Computed values

When an Au-on-Sn substitution in Cu₃Sn in P6₃/mmc (16.7% Au) is calculated with r2SCAN+SOC, the density of states within about 0.4 eV of the Fermi level is 0.281 states/eV per atom.
When TiAu4Zn3 in P4/mmm is calculated with HSE06, the density of states within about 0.4 eV of the Fermi level is 0.376 states/eV per atom.